tetragonal TaPV2O10 (space group P4) was studied in PBEsol, where its conduction-band effective mass equals 5.71 mₑ.